Compound  Space group  System  Functional  Remark  Result
Zr2Te  C2/m  neutral Zr-on-Te antisite (site 2 of 2), 36-atom cell  HSE  -  density of states within about 0.4 eV of the Fermi level 0.592 states/eV per atom
MoSi6TaW  I4mm  neutral Ta on the W site, 36-atom supercell  r²SCAN  -  density of states within about 0.4 eV of the Fermi level 0.205 states/eV per atom
SrMg6Ge2  P4/mmm  Si substituting for Ge, 1 in 8  GGA-PBEsol  -  density of states within about 0.4 eV of the Fermi level 0.359 states/eV per atom
Fe3MoZr2  R-3m  Hf atom occupying a Zr lattice site, 1/12 substitution  GGA-PBEsol  doubtful: it relaxed to a cell whose proportions differ from the given one's by over 8%  density of states within about 0.4 eV of the Fermi level 1.006 states/eV per atom; spin polarisation near the Fermi level -0.06 %; net spin moment of the cell 0.194 μB; largest spin moment on one atom 1.148 μB
Ni8Sn2Sb  Immm  neutral Sn vacancy, 33-atom cell  r²SCAN  -  density of states within about 0.4 eV of the Fermi level 0.911 states/eV per atom
BaO6PbTa2  Cmmm  N atom occupying an O lattice site (6-fold site), 1/18 substitution  r²SCAN  -  density of states within about 0.4 eV of the Fermi level 0.290 states/eV per atom
GeSnTe3  P-31m  -  HSE12  -  density of states within about 0.4 eV of the Fermi level 0.273 states/eV per atom
RuNi3Si4  R3  Bi substituting for Si (next to 6 Ni, 1 Ru and 6 Si), 1 in 16  r²SCAN+SOC  -  density of states within about 0.4 eV of the Fermi level 0.323 states/eV per atom
AgNiTe2  R-3m  Pb substituting for Ag, 1 in 7  HSE  -  density of states within about 0.4 eV of the Fermi level 0.460 states/eV per atom
HfN5Ti2V2  I4/mmm  W atom occupying a Hf lattice site, 1/5 substitution  r²SCAN+SOC  doubtful: the cells may differ in a second way, such as a distortion that only some of them made, so their differences needn't come from the stated change  density of states within about 0.4 eV of the Fermi level 0.441 states/eV per atom
ZnSn2  Fm-3m  Cu substituting for Zn, 1 in 8  DFT-LDA  doubtful  density of states within about 0.4 eV of the Fermi level 0.313 states/eV per atom
Mn2Pd5Sb  Pbam  neutral Sb on the Mn site, 32-atom supercell  GGA-PBEsol  -  density of states within about 0.4 eV of the Fermi level 0.484 states/eV per atom; spin polarisation near the Fermi level -2.11 %; net spin moment of the cell 4.709 μB; largest spin moment on one atom 4.053 μB
GaMn  R-3m  -  HISS  -  density of states within about 0.4 eV of the Fermi level 0.388 states/eV per atom; spin polarisation near the Fermi level -34.54 %; largest spin moment on one atom 3.916 μB
Nb6CN5  P-6m2  P substituting for N (site 2 of 3), 1 in 20  HSE  -  density of states within about 0.4 eV of the Fermi level 0.219 states/eV per atom
GeNbPt  Pnma  -  DFT-LDA  -  density of states within about 0.4 eV of the Fermi level 0.612 states/eV per atom
GaPd4Y5  P4/mmm  neutral B interstitial, 40-atom supercell  SG4  -  density of states within about 0.4 eV of the Fermi level 0.613 states/eV per atom
InZr2  P6_3/mmc  neutral In vacancy, 36-atom supercell  N12  -  density of states within about 0.4 eV of the Fermi level 1.165 states/eV per atom
IrNi7Pt4  P-3m1  Co atom occupying a Ni lattice site (site 1 of 4), doped with 14.3% cobalt  TM  -  density of states within about 0.4 eV of the Fermi level 1.204 states/eV per atom; spin polarisation near the Fermi level -48.87 %; net spin moment of the cell 7.131 μB; largest spin moment on one atom 1.910 μB
AgAlFeGaRh4  I-4m2  -  r²SCAN  -  density of states within about 0.4 eV of the Fermi level 0.441 states/eV per atom; spin polarisation near the Fermi level -20.05 %; largest spin moment on one atom 3.386 μB
AgCu3Pt  I4mm  -  GGA-PBEsol  -  density of states within about 0.4 eV of the Fermi level 0.376 states/eV per atom
MnNiPd6  P4/mmm  -  BLYP  -  density of states within about 0.4 eV of the Fermi level 1.276 states/eV per atom; spin polarisation near the Fermi level -25.77 %; largest spin moment on one atom 4.040 μB
Fe2Ir9Ni  P4/mmm  Pd atom occupying a Ni lattice site, 1/4 substitution  GGA-PBEsol  doubtful  density of states within about 0.4 eV of the Fermi level 1.171 states/eV per atom; spin polarisation near the Fermi level 8.05 %; largest spin moment on one atom 2.188 μB
B2 MoW  Pm-3m  neutral W vacancy, 32-atom supercell  r²SCAN  -  density of states within about 0.4 eV of the Fermi level 0.521 states/eV per atom
NbIr  P4/mmm  -  DFT-LDA  -  density of states within about 0.4 eV of the Fermi level 0.801 states/eV per atom
Ag2Pt2ScY  Pm  -  HSE  -  density of states within about 0.4 eV of the Fermi level 0.412 states/eV per atom; energy of mixing from YPtAg and ScPtAg in the Cmcm structure 19.60 meV/atom
MgN4Zr3  I4/mmm  P atom occupying a N lattice site (next to 2 Mg and 4 Zr), 1/20 substitution  r²SCAN  -  density of states within about 0.4 eV of the Fermi level 0.214 states/eV per atom
BPt2Sr  P3_212  Cl atom occupying a B lattice site, 1/9 substitution  GGA-PBEsol  -  density of states within about 0.4 eV of the Fermi level 0.320 states/eV per atom
CaGaIn6  P4/mmm  neutral Ca on the Ga site, 32-atom supercell  GGA-PBEsol  -  density of states within about 0.4 eV of the Fermi level 0.446 states/eV per atom
LaAl4  Immm  -  HSE12s  -  density of states within about 0.4 eV of the Fermi level 0.416 states/eV per atom
Au2Pd6Zr  C2/m  neutral Pd vacancy (next to 3 Au and 9 Pd), 36-atom supercell  HSE  -  density of states within about 0.4 eV of the Fermi level 0.317 states/eV per atom
Zr2S  P-3m1  -  r²SCAN-L  -  density of states within about 0.4 eV of the Fermi level 0.475 states/eV per atom
Co8Ge3Si  Pm  -  HSE  doubtful: the cells may be in different spin or electronic states, so their differences needn't come from the stated change  density of states within about 0.4 eV of the Fermi level 0.234 states/eV per atom; spin polarisation near the Fermi level 4.36 %; largest spin moment on one atom 1.642 μB